DFT results

a-Al2O3 with an OH site density of 7.2 sites/nm², inhibitor layer of pivalic acid (bound by tBuCOOH + OH* → C5H9O2* + H2O), A = 1.11 nm² per cell by HSE06-D3(BJ)//r2SCAN+rVV10 (remark: r2SCAN+rVV10 missed its lab check on layers' densities and losses; one patch of a glass that a learned potential made; the slab has a lower form) => reaction energy per added molecule (from 0 to 0.9 per nm²) -1.01 eV, reaction energy per added molecule (from 0.9 to 1.8 per nm²) -0.75 eV, reaction energy per added molecule (from 1.8 to 2.7 per nm²) -0.48 eV, reaction energy per added molecule (from 2.7 to 3.6 per nm²) -0.12 eV, reaction energy per added molecule (from 3.6 to 4.5 per nm²) 2.23 eV
amorphous SiO2 with 4.1 OH per nm², inhibitor layer of 3-hexyne (bound by hexyne + H* → C6H11*), 1.45 nm² cell by optB88-vdW//r2SCAN+rVV10 (remark: r2SCAN+rVV10 missed its lab check on layers' densities and losses; one patch of a glass that a learned potential made; the slab has a lower form; this layer may not form) => reaction energy per added molecule (from 0 to 0.7 per nm²) -1.79 eV, reaction energy per added molecule (from 0.7 to 1.4 per nm²) -1.60 eV, reaction energy per added molecule (from 1.4 to 2.1 per nm²) -1.64 eV, reaction energy per added molecule (from 2.1 to 2.8 per nm²) -1.54 eV, reaction energy per added molecule (from 2.8 to 3.4 per nm²) -1.35 eV, reaction energy per added molecule (from 3.4 to 4.1 per nm²) -0.43 eV
clean molybdenum (110) surface, ordered monolayer of the thiol C4H10S (R-SH → RS* + ½ H2, R = butyl) by BEEF-vdW on rev-vdW-DF2 geometries (remark: not checked against measurements; a small difference, which magnifies errors) => reaction energy per added molecule (on going from 3.58 to 4.09 per nm², negative if favourable) -2.3 eV, reaction energy per added molecule (on going from 4.09 to 4.77 per nm², negative if favourable) -1.9 eV
bare W(110), ordered monolayer of the carboxylic acid C12H24O2 (R-COOH → RCOO* + ½ H2, R = undecyl) by optB88-vdW on rev-vdW-DF2 geometries (remark: not checked against measurements; a small difference, which magnifies errors; at one density or more, a carboxylate has bent over, and binds through its carbon too) => reaction energy per added molecule (on going from 3.54 to 4.04 per nm², negative if favourable) -2.6 eV